DFT results

PBEsol ΔSCF on r²SCAN+rVV10 geometries run on bare Si(111), with adatoms and rest atoms (2×2) (remark: the real surface's full reconstruction is left out) finished: silicon 2p3/2 ionisation energy (interior line, approx. 4 Å below the surface, relative to vacuum, calibrated against a single measured line) = 104.23 eV
HSE06 ΔSCF on r²SCAN+rVV10 geometries run on α-cristobalite SiO2(101) with 4.9 Q³ silanols/nm², Si atom (bonded to 2 F, and to O of the surface) of intact adsorbed SiF2, adsorbed at an areal density of 0.61/nm² (remark: its lab check passed, but had no case like this; at best metastable, as a reacted form is lower) finished: BE(Si 2p3/2) relative to E_vac of the surface prior to adsorption (single-line experimental calibration) = 108.61 eV, ΔE_B(Si 2p3/2) relative to the substrate line = -0.08 eV